When FeBi2 in I4/mcm is calculated with PET-OMat-S (machine-learned potential), the heat of formation is 0.31 eV/atom.

We ran MACE-MPA-0 (machine-learned potential) on Zn3Cd2S3Se2 in Immm and found that its heat of formation is -0.45 eV/atom.